Computed values

LDA predicts that Mg3S2Se in P-3m1, no. 164 ((11-20) biaxial strain, ε = -2%) has a static dielectric constant of 14.
PBEsol gives YGaN2 in R-3m a static dielectric constant of 51.
r²SCAN+D3(BJ)-ATM predicts that SbI3Cl8 in P-1, no. 2 has a static dielectric constant of 7.
PBE predicts that B1 MgO ((111) biaxial strain, ε = -2.4%) has a static dielectric constant of 9. As measured, unstrained MgO (periclase, Fm-3m) has a static permittivity of 9.8.
PBE predicts that BaCaTi2O6 in Amm2 (-1% biaxial strain in the (001) plane) has a static dielectric constant of 101.
PBE predicts that rocksalt LiF (under uniaxial strain of -1% in the [001] direction) has a static dielectric constant of 10. Experimentally, unstrained LiF (Fm-3m) has a static permittivity of 9 (298 K).
r2SCAN gives B1 AgCl (under uniaxial strain of +1.5% in the [001] direction) a static dielectric constant of 11. In experiments on unstrained AgCl (Fm-3m), the static permittivity is 11.15 (298 K).
PBE predicts that Al2GaScN4 in Cm, no. 8 ((010) biaxial strain, ε = +2.4%) has a static dielectric constant of 11.